First-principles data

| Crystal | Space group | Case | Functional | Remark | Result |
|---|---|---|---|---|---|
| amorphous phase of Ru30W45C25 | - | generated by melt quenching | DFT (PBEsol) | a learned potential made the glass | electronic DOS N(εF) per atom 0.59 states/(eV atom) |
| NbSi2 | P6222 | free-standing 0.87 nm diameter [0001] nanowire, 27 atoms per repeat, as Nb9Si18 | RPBE on rescaled r2SCAN geometries | partly reconstructed from the ideal cut; functionals differ widely on its moments | g(EF), electronic density of states per atom at the Fermi level 0.592 states/(eV atom) |